With DD-PBE0 on HSE06 geometries, we obtain for interstitial Co in zinc-blende SiGe [F-43m] (an ordered alloy, charge +1, spin 1, about Td symmetry, nucleus: Ge with 4 Si at 2.40 to 2.44 Å and 1 Co at 2.81 Å, 2.81 Å from the atom with the most spin, mean of 6 alike) (remark: the isotropic part lacks core polarization) an isotropic component of the germanium-73 hyperfine tensor of -4.30 MHz and a ⁷³Ge axial hyperfine parameter b (defined by A∥ = a + 2b) of 0.33 MHz.
With PBEsol on HSE06 geometries, we obtain for a $\mathrm{Cd_{Ge}}$ center in diamond-cubic germanium (at the measured lattice, charge -1, spin 1/2, about Cs symmetry, nucleus: Ge with 3 Ge at 2.42 to 2.43 Å and 1 Cd at 2.51 Å, 4.15 Å from the atom with the most spin) (remark: probably depends on the cell's size; sensitive to the k-mesh; rough, as it's sensitive to the k-mesh; the isotropic part lacks core polarization) an isotropic component of the germanium-73 hyperfine tensor of 1.86 MHz and a ⁷³Ge axial hyperfine parameter b (defined by A∥ = a + 2b) of -0.32 MHz.
With hybrid DFT (HSE06), we obtain for Ge on Si's site next to interstitial Cu in alpha-quartz SiO2 [P3221] (charge +2, spin 1/2, about C1 symmetry, nucleus: Ge with 4 O at 1.68 to 1.81 Å, part of the defect, 2.84 Å from the atom with the most spin) (remark: the isotropic part lacks core polarization) an isotropic component of the germanium-73 hyperfine tensor of 1.91 MHz and a ⁷³Ge axial hyperfine parameter b (defined by A∥ = a + 2b) of 0.07 MHz.
With r2SCAN on HSE06 geometries, we obtain for a $\mathrm{Y_{Ge}}$ center in alpha-quartz germanium(IV) oxide [No. 152] (charge 0, spin 1/2, about C1 symmetry, nucleus: Ge with 4 O at 1.74 Å, 3.69 Å from the atom with the most spin) (remark: a lower, rearranged state exists; the isotropic part lacks core polarization) an isotropic component of the germanium-73 hyperfine tensor of 0.84 MHz and a ⁷³Ge axial hyperfine parameter b (defined by A∥ = a + 2b) of -0.06 MHz.
With PBEsol on HSE06 geometries, we obtain for the $\mathrm{Ge_{Al}}$-$\mathrm{Ge_{Al}}$ associate in wurtzite aluminium nitride (charge -1, spin 1/2, about Cs symmetry, nucleus: Ge with 3 N at 2.02 to 2.04 Å, part of the defect, 2.81 Å from the atom with the most spin) (remark: this charge is never the stable one; the isotropic part lacks core polarization) an isotropic component of the germanium-73 hyperfine tensor of -92.9 MHz and a ⁷³Ge axial hyperfine parameter b (defined by A∥ = a + 2b) of -2.85 MHz.
Calculations on the $\mathrm{Ge_{Ga}}$-$\mathrm{Zn_{Ga}}$ associate in beta-gallium sesquioxide [No. 12] (charge +1, spin 1/2, on the Ga site with 4 O at a mean 1.84 Å and the Ga site with 4 O at a mean 1.84 Å, about C1 symmetry, nucleus: Ge with 4 O at 1.74 to 1.78 Å, part of the defect, 4.73 Å from the atom with the most spin) with hybrid DFT (HSE06) (remark: the isotropic part lacks core polarization) yield an isotropic component of the germanium-73 hyperfine tensor of 0.12 MHz and a ⁷³Ge axial hyperfine parameter b (defined by A∥ = a + 2b) of -0.02 MHz.
Calculations on the $\mathrm{C_{O}}$-$\mathrm{Ge_{Al}}$ associate in α-aluminum(III) oxide (charge +1, spin 1, about C1 symmetry, nucleus: Ge with 1 C at 1.86 Å and 5 O at 1.86 to 2.03 Å, part of the defect, 1.86 Å from the atom with the most spin) with DD-PBE0 on HSE06 geometries (remark: the isotropic part lacks core polarization) yield an isotropic component of the germanium-73 hyperfine tensor of 22.2 MHz and a ⁷³Ge axial hyperfine parameter b (defined by A∥ = a + 2b) of 0.49 MHz.